Calculated properties

Formula; Case; Theory; Remark; H(298 K) − ΣH(free reactants, 298 K) [kJ/mol]
the reactant complex of the gas-phase silylation YCl3 + SiH2Cl2 → Y(SiHCl2)Cl2 + HCl; singlet; r2SCAN-D4//ωB97X-D3(BJ); not checked against measurements; -60.1
product complex for the gas-phase abstraction reaction WCl6 + GeH3 → WCl5 + GeH3Cl; doublet state; PW6B95-D3(BJ)//ωB97X-D3(BJ); "not checked against measurements; strong spin-orbit coupling is left out"; -217.4
gas-phase product complex Sc(N(CH3)2)2(SiH3)·HN(CH3)2 from the silylation Sc(N(CH3)2)3 + SiH4; calculated as a singlet; PBE0-D3(BJ)//ωB97X-D3(BJ); not checked against measurements; -50.7
prereaction complex for the ligand exchange HfF4(g) + SiH(CH3)3(g) → HfHF3(g) + SiF(CH3)3(g); calculated as a singlet; PW6B95-D3(BJ)//ωB97X-D3(BJ); not checked against measurements; -34.3
the reactant complex of the gas-phase oxidative addition Rh(EtCp) + PH3 → RhH(EtCp)(PH2); triplet; PBE0-D3(BJ)//ωB97X-D3(BJ); not checked against measurements; -163.0
pre-reaction complex of the gas-phase protolysis MoO(CH3O)Cl3 + CH3OH → MoO(CH3O)2Cl2 + HCl; calculated as a singlet; PW6B95-D3(BJ)//ωB97X-D3(BJ); not checked against measurements; -62.1
pre-reaction complex of the gas-phase insertion MoOCl3 + SiF2 → MoO(SiClF2)Cl2; doublet state; PW6B95-D3(BJ)//ωB97X-D3(BJ); not checked against measurements; -48.7
reactant complex of the gas-phase oxidative addition Cu(acac) + CH3OH → CuH(CH3O)(acac); "singlet; acac: acetylacetonate"; r2SCAN-D4//ωB97X-D3(BJ); not checked against measurements; -82.5
the product complex of the gas-phase ligand exchange NiCl2 + Ga(CH3)3 → Ni(CH3)Cl + Ga(CH3)2Cl; triplet; r2SCAN-D4//ωB97X-D3(BJ); not checked against measurements; -130.7
intermediate of the gas-phase ligand exchange Ru(CH2CHCH2)2(cod) + BH3 → RuH(CH2CHCH2)(cod) + BH2CH2CHCH2; "singlet, with both the old and the new bonds; cod: 1,5-cyclooctadiene"; ωB97M-V//ωB97X-D3(BJ); not checked against measurements; -82.7
intermediate of the gas-phase addition MoO2(acac)2 + BH3 → MoH(O)(BH2O)(acac)2; "singlet, with both the old and the new bonds; acac: acetylacetonate"; PW6B95-D3(BJ)//ωB97X-D3(BJ); not checked against measurements; -93.0
post-reactive complex for SiHCl2CH2CH3 + Zn(C2H5)2 → SiHCl(CH2CH3)2 + Zn(C2H5)Cl (ligand exchange, gas phase); calculated as a singlet; PBE0-D3(BJ)//ωB97X-D3(BJ); not checked against measurements; -104.8
reactant complex of the gas-phase reaction Hf(MeCp)2(CH3)2 + Si(OH)(CH3)(OSiH3)2 → Hf(OSi(CH3)(OSiH3)2)(MeCp)(CH3)2 + MeCpH; "singlet; second reactant: a molecular model of a silanol beside a methyl; surface modeled: a low-k organosilicate; MeCpH: 1-methylcyclopentadiene"; r2SCAN-D4//ωB97X-D3(BJ); not checked against measurements; -25.8
reactant complex of the gas-phase protolysis Rh(CH2CHCH2)3 + CH3C(O)OH → Rh(CH2CHCH2)2(CH3C(O)O) + CH3CHCH2; calculated as a singlet; ωB97M-V//ωB97X-D3(BJ); not checked against measurements; -30.7
the product complex of the gas-phase protolysis Cu(P(CH3)3)Cp + N2H4 → Cu(P(CH3)3)(NH2NH) + CpH; singlet; PW6B95-D3(BJ)//ωB97X-D3(BJ); not checked against measurements; 82.0
the reactant complex of the gas-phase protolysis WO(OH)3Cl + H2O → WO(OH)4 + HCl; singlet; r2SCAN-D4//ωB97X-D3(BJ); not checked against measurements; -53.6
post-reactive complex for Si(CH3)(OCH3)3 + Al(CH3)3 → Si(CH3)2(OCH3)2 + Al(CH3O)(CH3)2 (ligand exchange, gas phase); calculated as a singlet; ωB97M-V//ωB97X-D3(BJ); not checked against measurements; -120.5
post-reactive complex for GaH(C2H5)2 + AlH3 → GaH2(C2H5) + AlH2(C2H5) (ligand exchange, gas phase); calculated as a singlet; PBE0-D3(BJ)//ωB97X-D3(BJ); not checked against measurements; -146.3
reactant complex of the gas-phase ligand exchange Nb((CH3)3CN)(N(CH3)2)3 + Zn(C2H5)2 → Nb((CH3)3CN)(N(CH3)2)2(C2H5) + Zn(N(CH3)2)(C2H5); calculated as a singlet; PBE0-D3(BJ)//ωB97X-D3(BJ); not checked against measurements; -45.5
the reactant complex of the gas-phase abstraction Ru(CH3)Cp(CO)2 + NH2 → Ru(CH2)Cp(CO)2 + NH3; doublet; r2SCAN-D4//ωB97X-D3(BJ); not checked against measurements; -10.2
reactant complex of the gas-phase silylation Co(tmeda)Cl2 + SiHCl3 → Co(SiCl3)(tmeda)Cl + HCl; "quartet; tmeda: tetramethylethylenediamine"; r2SCAN-D4//ωB97X-D3(BJ); not checked against measurements; -18.5
post-reactive complex for BH(CH3)2 + AlH3 → BH2CH3 + AlH2(CH3) (ligand exchange, gas phase); calculated as a singlet; ωB97M-V//ωB97X-D3(BJ); not checked against measurements; -128.4
prereaction complex for the ligand exchange SiH3N(CH3)2(g) + BBr3(g) → SiH2BrN(CH3)2(g) + BHBr2(g); calculated as a singlet; PBE0-D3(BJ)//ωB97X-D3(BJ); not checked against measurements; -112.7
product complex of the gas-phase protolysis Pt(CH3)3Cp + HCOOH → Pt(HCOO)(CH3)3 + CpH; calculated as a singlet; ωB97M-V//ωB97X-D3(BJ); not checked against measurements; -25.4
the reactant complex of the gas-phase abstraction Co(Me-amd)2 + H → Co(CH3NC(CH3)NCH2)(Me-amd) + H2; "triplet; Me-amd: N,N'-dimethylacetamidinate"; r2SCAN-D4//ωB97X-D3(BJ); not checked against measurements; -149.5
pre-reaction complex of the gas-phase protolysis Al(CH3)(NH2)2 + NH3 → Al(NH2)3 + CH4; calculated as a singlet; r2SCAN-D4//ωB97X-D3(BJ); not checked against measurements; -78.7
the reactant complex of the gas-phase protolysis AlF3 + (CH3)3CNH2 → Al((CH3)3CNH)F2 + HF; singlet; ωB97M-V//ωB97X-D3(BJ); not checked against measurements; -185.8
pre-reaction complex of the gas-phase protolysis In(CH3)2(OH) + H2O → In(CH3)(OH)2 + CH4; calculated as a singlet; PW6B95-D3(BJ)//ωB97X-D3(BJ); not checked against measurements; -55.0
pre-reaction complex of the gas-phase insertion Ta(CH3)3Cl2 + GeH2 → Ta(GeH2CH3)(CH3)2Cl2; calculated as a singlet; PBE0-D3(BJ)//ωB97X-D3(BJ); not checked against measurements; -101.3
the product complex of the gas-phase ligand exchange In(CH3)2F + Al(CH3)3 → In(CH3)3 + Al(CH3)2F; singlet; r2SCAN-D4//ωB97X-D3(BJ); not checked against measurements; -166.5
product complex of the gas-phase abstraction Al(N(CH3)2)3 + NH2 → Al(CH3NCH2)(N(CH3)2)2 + NH3; doublet state; ωB97M-V//ωB97X-D3(BJ); not checked against measurements; -170.9
prereaction complex for the ligand exchange ReCl5(g) + SiH2Cl2(g) → ReHCl4(g) + SiHCl3(g); S = 1; r2SCAN-D4//ωB97X-D3(BJ); "not checked against measurements; strong spin-orbit coupling is left out"; -7.2